Calculated properties

- Ba3GeO in Pm-3m, no. 221: LAK volume 32.1 Å3/atom